First-principles data

crystal	space group	theory	result
BaLa4Mg5	P4/mmm, No. 123	r2SCAN	B0 29 GPa
TlAg2RuCl6	R-3, No. 148	r2SCAN+rVV10	electron DOS mass mde 5.5 m₀; electron effective density of states (Nc) at 300 K 3.2e+20 cm⁻³; energy offset of the next same-spin conduction band 1.34 eV; mh 3.4 m₀; hole density-of-states effective mass 3.9 m₀; NV (300 K) 1.9e+20 cm⁻³